{"formula": "hexagonal CaIr₃B₂", "sg": "P6/mmm", "xc": "r2SCAN", "unscreened free-carrier plasma energy ħω_p [eV]": 4.20, "lowest bulk plasmon energy [eV]": 18.81, "αs (opaque sample) [%]": 52, "luminous transmittance T_lum for a 10 nm thin film [%]": 27, "width of the hyperbolic region [eV]": 0.00, "mean imaginary part of the interband dielectric function from 800 to 2500 nm": 19}
{"formula": "rhombohedral Sc₄Ir₂ZnGa", "sg": "R-3m", "xc": "r2SCAN", "ρλ along the worst axis [×10⁻¹⁶ Ω m²]": 17.4}
{"formula": "orthorhombic La₆Au₂Zn", "sg": "Immm", "xc": "r2SCAN", "density of electronic states at εF [per eV per atom]": 1.23}
{"formula": "Tl3(B12H12)Cl", "sg": "R-3m", "xc": "r2SCAN", "formation enthalpy [eV/atom]": -0.3}
{"formula": "orthorhombic Zr₃NiPt₂Ga₂Al", "sg": "Amm2", "xc": "r2SCAN", "reflectivity for light of wavelength 450 nm [%]": 49, "reflectivity for light of wavelength 550 nm [%]": 53, "reflectivity for light of wavelength 633 nm [%]": 57, "reflectivity for light of wavelength 650 nm [%]": 58}
{"formula": "tetragonal CoCu₂Al₃", "sg": "P4/mmm", "xc": "r2SCAN", "unscreened free-carrier plasma energy ħω_p [eV]": 6.01, "lowest principal unscreened plasma frequency [eV]": 5.13, "lowest bulk plasmon energy [eV]": 17.43, "plasmonic quality factor −ε1/ε2 at 633 nm": 0.06, "αs (opaque sample) [%]": 39, "luminous transmittance T_lum for a 10 nm thin film [%]": 19}
{"formula": "KCu3P3O8F6", "sg": "C2/c", "xc": "r²SCAN+U", "energy above the hull (EAH) [meV/atom]": 19, "theoretical density [g/cm³]": 3.43}
{"formula": "cubic CaLaAu₂", "sg": "Fm-3m", "case": "197Au Mössbauer parameters", "xc": "r2SCAN", "Au quadrupole splitting [mm/s]": 0.00}
{"formula": "monoclinic RhIr₂Cu", "sg": "C2/m", "xc": "r2SCAN", "unscreened free-carrier plasma energy ħω_p [eV]": 6.12, "lowest principal unscreened plasma frequency [eV]": 3.66, "plasmonic quality factor −ε1/ε2 at 633 nm": 0.81, "αs (opaque sample) [%]": 22, "luminous transmittance T_lum for a 10 nm thin film [%]": 12, "width of the hyperbolic region [eV]": 0.00}
{"formula": "tetragonal NdTbCu₂O₂Se₂", "sg": "P4mm", "xc": "r²SCAN shifted to the HSE06 gap", "ordinary index no at 589 nm (E ⊥ c)": 2.82, "refractive index nc at 589 nm": 2.67}
{"formula": "Sr2Cu4AlSi", "sg": "P-3m1", "xc": "r2SCAN", "strontium electric field gradient (Vzz) [×10²¹ V/m²]": -7.67, "EFG asymmetry parameter η at the Sr site": 0.00, "absolute value of the nuclear quadrupole coupling constant of strontium [MHz]": 56.5, "highest NQR transition frequency for Sr [MHz]": 9.42, "aluminum electric field gradient (Vzz) [×10²¹ V/m²]": 4.07, "EFG asymmetry parameter η at the Al site": 0.00}
{"formula": "tetragonal LaCoIrSi₂", "sg": "I-4m2", "xc": "r2SCAN", "D(EF) with spin-orbit interaction [per eV per atom]": 0.35, "cohesive energy per atom with spin-orbit coupling (SOC) [eV/atom]": 5.72}
{"formula": "orthorhombic Au₂SnBi", "sg": "Pmmn", "xc": "r²SCAN+rVV10", "plasma frequency ωp [eV]": 6.50, "root mean square (RMS) electron velocity on the Fermi surface [×10⁵ m/s]": 10.3, "electrical resistivity times electron MFP [×10⁻¹⁶ Ω m²]": 12.6, "plasma frequency along the direction where it is lowest [eV]": 6.29, "largest principal plasma frequency [eV]": 6.81, "figure of merit ρλ along the optimal transport axis [×10⁻¹⁶ Ω m²]": 11.5}
{"formula": "cubic AlTi₄S₈", "sg": "F-43m", "xc": "r2SCAN", "B0 [GPa]": 71}
{"formula": "orthorhombic Cr₂MnSi", "sg": "Immm", "xc": "r2SCAN", "max. atomic-sphere spin moment ms [Bohr magnetons]": 1.53}
{"formula": "orthorhombic YSc₂Cu₂", "sg": "Cmcm", "xc": "r2SCAN", "CIE 1976 lightness": 74, "CIELAB a* (+ red, − green)": 0.00, "b*": 8, "metric chroma C*ab": 8}